Calculated properties

Calculations on an O atom (bonded to 2 In and 1 Zn; 3.21 Å from the defect) at an O vacancy holding one H (charge +1; as H on metal; the missing O was bonded to 4 In; nearest metals In at 2.0 Å, In at 2.3 Å, In at 2.5 Å, In at 2.9 Å and Zn at 3.4 Å) in a-InZnO (In:Zn = 5:1) with r2SCAN meta-GGA (remark: such values missed their lab check; a learned potential made the glass) yield a C_Q (e²qQ/h) of ¹⁷O of 2.47 MHz and an EFG tensor asymmetry of 0.86.
With optB88-vdW on rev-vdW-DF2 geometries, we obtain for an ordered monolayer of the aminosilane C8H21NSi (O-H* + R-SiMe2(NMe2) → O-SiMe2R* + HNMe2, R = butyl) on hydroxylated monoclinic ZrO2(-111), with 4.5 bridging OH per nm² (2.25 molecules per nm², 1 per cell) (remark: this kind of calculation missed its lab check; such changes were mostly too negative; includes a rearrangement of the surface) a coating-induced work function change Δφ from the vacuum level shift under flat-band conditions of 0.13 eV.
Calculations on an O atom (bonded to 4 In; 3.51 Å from the defect) at interstitial H (charge +1; as a hydroxyl; nearest metals Zn at 2.4 Å, In at 2.6 Å, Zn at 2.8 Å, In at 2.9 Å and In at 2.9 Å) in a-InZnO (In:Zn = 2:1) with r2SCAN meta-GGA (remark: not checked against measurements; a learned potential made the glass; without the cell's charged background, about 0.2 eV higher per unit of positive charge; with the core hole its sign may differ) yield a ΔE_B(O 1s, initial state) with respect to the pristine-film O average of -0.25 eV and a change in the atom's initial-state O 1s binding energy on introducing the defect of 0.12 eV.
With r²SCAN+rVV10, we obtain for Cr(CO)6 adsorbed on the clean m-HfO2(-111) surface (not dissociated, surface concentration 0.76E14 cm-2) a distortion energy of the surface on adsorption of 1.67 eV, an adsorbate strain energy (distortion/interaction analysis) of 2.26 eV, an interaction energy between the distorted adsorbate and distorted surface of -5.51 eV and a nonlocal dispersion contribution to the adsorption energy of -0.65 eV.
Calculations on C interstitial (C_i) near the interface, nitrided SiO2 on 4H-SiC polar faces (0.6 Å into the amorphous SiO2 from interface 2, the C face, (000-1), of 4H-SiC against nitrided SiO2, bonded to 1 C + 3 Si at charge +2, bonded to 1 C + 2 Si at charge -4, Fermi level at the VBM of 4H-SiC, against graphite) with HSE06 hybrid DFT (remark: one site in one model; includes a wider rearrangement of the stack; its rebonding leaves an atom further out short of a bond; the defect moves or rebonds away from this site; not checked against measurements) yield an E^f (q = -2) of 9.27 eV.
With ωB97M-V//r²SCAN+rVV10, we obtain for the reaction Sb(CH3)3(g) → Sb(CH3)2* + CH3* (dissociative adsorption; Sb(CH3)2 goes to the As atom and CH3 to the Ga atom) at two top atoms that face each other across a trough (bare Ga and bare As) on clean GaAs (110) (1.35 nm² surface cell) (remark: r2SCAN+rVV10 missed its lab check on barriers; a higher saddle may lie on the way) an activation energy from the adsorbed state of 1.73 eV, a transition state energy with respect to the isolated reactants of 0.55 eV and an activation energy of the reverse reaction of 1.29 eV.
With ωB97M-V//ωB97X-D3(BJ), we obtain for the reactant complex of the gas-phase reaction Mo(MeCp)(CO)(NO) + Si(OH)(CH3)(OSiH3)2 → MoH(OSi(CH3)(OSiH3)2)(MeCp)(CO)(NO) (singlet; second reactant: a molecular model of a silanol beside a methyl; surface modeled: a low-k organosilicate) (remark: not checked against measurements) a ΔH(298 K) relative to separated reactants of -174.1 kJ mol⁻¹.
With PBEsol ΔSCF on r²SCAN+rVV10 geometries, we obtain for a C atom (in C4H12N2Si; bonded to 3 H and N; C-N 1.49 Å; one of 3 alike) of reacted SiH(NMe2)3 (split into C4H12N2Si (on Ga and O), H (on Ga) and C2H6N (on Ga)) on β-Ga2O3 (010) surface without adsorbates (areal coverage of 0.73 per square nanometer) (remark: not checked against measurements; the surface is metastable, as it has a lower form; other products may be lower) a C 1s XPS chemical shift vs. gas-phase SiH[N(CH3)2]3 (C bonded to 3 H and N) of 0.25 eV.
Calculations on a F–Sn defect pair (F_{i}–Sn_{Ga}) in gallium nitride (charge +1, spin 1/2, about C1 symmetry, nucleus: Ga with 4 N at 1.89 to 1.95 Å, 1.89 Å from the atom with the most spin) with r²SCAN on HSE06 geometries yield a ⁶⁹Ga quadrupolar coupling constant C_Q of 18.3 MHz and a spin density integrated over the atom's Voronoi cell of -0.005 electrons.
Calculations on chd adsorbed on Ru(0001) precovered with 0.6 cymene per nm² (1.59 nm² cell, chd: 1,3-cyclohexadiene, cymene: p-cymene) with RPBE//rev-vdW-DF2 (remark: the same calculation in rev-vdW-DF2 missed its lab check on clean surfaces; the clean surface's cell may differ in width) yield an adsorption energy difference from the bare surface (positive if weaker) of 0.37 eV.
Calculations on a free-standing (0001) slab, 3.03 nm thick, of tantalum nitride [No. 187] (21 atomic layers, Ta-terminated on both sides, T = 300 K, transport along [11-20]) with r2SCAN meta-GGA (remark: not checked against measurements; magnetic here, unlike the bulk, perhaps spuriously; functionals differ widely on its moments; another spin state competes) yield a width-normalized ballistic conductance of 7.21 G₀/nm, a conductance per unit cross-section in the ballistic limit of 0.184 ×10¹⁵ S/m², a ballistic G/A as a fraction of the bulk value of 5.15, a CRTA conductivity divided by the bulk value at identical τ of 5.22 and a G↑/(G↑ + G↓) in the ballistic limit (↑ = majority spin) of 20 %.
Calculations on gaseous Ru(cod)(CO) (name: carbonyl(1,5-cyclooctadiene)ruthenium) with G0W0@ωB97X-D3(BJ)//ωB97X-D3(BJ) (remark: not checked against measurements) yield a binding energy of occupied level 19, counted from the highest, with levels of like energy grouped of 18.0 eV, a binding energy of occupied level 20, counted from the highest, with levels of like energy grouped of 18.0 eV, a binding energy of occupied level 21, counted from the highest, with levels of like energy grouped of 19.4 eV, a binding energy of occupied level 22, counted from the highest, with levels of like energy grouped of 21.3 eV, a binding energy of occupied level 23, counted from the highest, with levels of like energy grouped of 21.9 eV and a binding energy of occupied level 24, counted from the highest, with levels of like energy grouped of 24.1 eV.
With HSE06 on r²SCAN geometries, we obtain for an O atom (bonded to 3 In at 2.06 to 2.09 Å) (the higher in coupling of 2 such) in amorphous In-Ga oxide (In:Ga = 3:1) (defect-free, quenched sample 7) (remark: such values missed their lab check; a learned potential made the glass) a C_Q (e²qQ/h) of ¹⁷O of 5.76 MHz.
Calculations on the reaction O-H* + Y(MeCp)3 → O-Y(MeCp)2* + MeCpH (first ligand exchange) on hydroxylated bixbyite Y2O3(111), with 3.1 bridging OH per nm² (1.94 nm² cell) with r²SCAN+rVV10 yield a zero-point correction to E_a from the adsorbed state of -0.16 eV, a zero-point energy correction to the transition-state energy relative to the separated reactants of -0.13 eV, a ZPE correction to the adsorption energy of the unreacted adsorbed state of 0.03 eV and a change in zero-point energy from the separated reactants to the separated products of -0.02 eV.
Calculations on H interstitial at the Cd-core 30° Shockley partial dislocation in cadmium telluride [No. 216] (Burgers vector 1/6⟨112⟩, line along ⟨110⟩, glide plane (111), core structure: glide set, unreconstructed, one defect per 18.5 Å of line) with HSE06 on r²SCAN geometries (remark: the same calculation in r2SCAN missed its lab check in Si; includes the potential of a charged line, which depends on the cell) yield a segregation energy to the dislocation with E_F at VBM + 0.38 eV, sign chosen so that positive means attraction of -0.06 eV and a segregation energy to the dislocation with E_F at VBM + 1.46 eV, sign chosen so that positive means attraction of 1.72 eV.
Calculations on a free-standing 5 nm thick (111) film of Au [Fm-3m] (21 atomic layers, 300 K, current along [10-1], by projection on atomic spheres) with r2SCAN meta-GGA yield a fraction of the ballistic conductance carried by layer 13 from the top of 4.7 %, a fraction of the ballistic conductance carried by layer 14 from the top of 4.8 %, a fraction of the ballistic conductance carried by layer 15 from the top of 4.7 %, a fraction of the ballistic conductance carried by layer 16 from the top of 4.7 %, a fraction of the ballistic conductance carried by layer 17 from the top of 4.7 % and a fraction of the ballistic conductance carried by layer 18 from the top of 4.7 %.